Simulation summary

According to ωB97X-D3(BJ), the product complex of the gas-phase ligand exchange ZrCl4 + Zn(C2H5)2 → Zr(C2H5)Cl3 + Zn(C2H5)Cl (singlet) has a Mayer bond order (MBO) of the additional Cl–Zn bond linking the reactants of 0.48 and a Hirshfeld fragment charge (first reactant) of -0.21 e.